a-InGaZnO₄ (cooling rate 3 K/ps), O atom (bonded to 1 Ga and 2 Zn; 3.98 Å from the defect) at an O vacancy holding one H (charge +1; as H on metal; the missing O was bonded to 2 In and 1 Ga; nearest metals Ga at 1.8 Å, In at 2.0 Å, In at 2.4 Å, Zn at 3.2 Å and Zn at 3.3 Å) / r²SCAN (remark: such values missed their lab check; a learned potential made the glass) / oxygen-17 quadrupolar coupling C_Q 5.24 MHz / asymmetry parameter of the nuclear quadrupole interaction 0.52